HSE06+D3 gives carbon diselenide (CSe₂) (Pbcn) an energy per atom referenced to the P42/mnm structure of -5.77 meV/atom.